Simulation summary

5-layer stack of BN in Ab Bc Cb Ba Ab stacking, site letters run upward through the stack, cations lowercase and anions uppercase
functional: rev-vdW-DF2
remark: not checked against measurements
mean electrostatic potential at layer 2's atoms minus layer 1's (from the bottom): 161.0 mV
mean electrostatic potential at layer 3's atoms minus layer 2's (from the bottom): 8.1 mV
mean electrostatic potential at layer 4's atoms minus layer 3's (from the bottom): 134.9 mV
mean electrostatic potential at layer 5's atoms minus layer 4's (from the bottom): -24.2 mV

8L MoS2 (AbA BcB CaC AbA BcB CaC AbA BcB stacking), site letters run upward through the stack, cations lowercase and anions uppercase
functional: DFT-LDA
remark: not checked against measurements
mean electrostatic potential at layer 2's atoms minus layer 1's (from the bottom): -68.2 mV
mean electrostatic potential at layer 3's atoms minus layer 2's (from the bottom): -83.2 mV
mean electrostatic potential at layer 4's atoms minus layer 3's (from the bottom): -83.0 mV
mean electrostatic potential at layer 5's atoms minus layer 4's (from the bottom): -83.2 mV
mean electrostatic potential at layer 6's atoms minus layer 5's (from the bottom): -83.0 mV
mean electrostatic potential at layer 7's atoms minus layer 6's (from the bottom): -83.2 mV

few-layer WSe2 (N = 6, stacking order AbA BcB AbA BcB AbA BcB), site letters run upward through the stack, cations lowercase and anions uppercase
functional: DFT-LDA
remark: not checked against measurements
mean electrostatic potential at layer 2's atoms minus layer 1's (from the bottom): -49.7 mV
mean electrostatic potential at layer 3's atoms minus layer 2's (from the bottom): 60.7 mV
mean electrostatic potential at layer 4's atoms minus layer 3's (from the bottom): -60.8 mV
mean electrostatic potential at layer 5's atoms minus layer 4's (from the bottom): 61.2 mV
mean electrostatic potential at layer 6's atoms minus layer 5's (from the bottom): -76.4 mV

5-layer stack of WS2 in AbA BcB CaC AbA CaC stacking, site letters run upward through the stack, cations lowercase and anions uppercase
functional: DFT-LDA
remark: not checked against measurements
mean electrostatic potential at layer 2's atoms minus layer 1's (from the bottom): -66.8 mV
mean electrostatic potential at layer 3's atoms minus layer 2's (from the bottom): -78.6 mV
mean electrostatic potential at layer 4's atoms minus layer 3's (from the bottom): -77.2 mV
mean electrostatic potential at layer 5's atoms minus layer 4's (from the bottom): 65.5 mV